First-principles data

A Hf atom (in Cl3Hf; bonded to 3 Cl, and to 3 O of the surface) of the adsorbed product of the step O-H* + HfCl4 → O-HfCl3* + HCl on hydroxylated (001) surface of monoclinic HfO2 with 7.6 bridging OH groups per nm² (coverage 0.95 per nm²) was studied in PBEsol ΔSCF on r²SCAN+rVV10 geometries (remark: not checked against measurements; the product may have lower forms; less sure for a transition metal in a compound), where its core-level Hf 4f7/2 binding-energy shift (relative to Hf bonded to 4 Cl in gaseous HfCl4) equals -2.39 eV.